First-principles data

Compound; Symmetry; Method; Formation energy [eV/atom]
Cs2MgGeTe4; Fddd; r2SCAN+rVV10; -0.89